[HSE06] HfPt2Si2 (I4/mmm), (100) surface, 7.9 Å film: N(E) within ~0.2 eV of EF = 0.318 states/eV per atom
[r2SCAN] tetragonal W5Ta4Ti (P4/mmm), (1 0 1) surface, 9.4-Å-thick slab: N(E) within ~0.2 eV of EF = 0.802 states/eV per atom
[PBEsol] tetragonal tantalum dioxide (I41/a), (1 1 0) surface, 3.4-Å-thick slab: N(E) within ~0.2 eV of EF = 0.478 states/eV per atom
[HSE06] tetragonal NiIrBaSi2 (I-4m2): N(E) within ~0.2 eV of EF = 0.394 states/eV per atom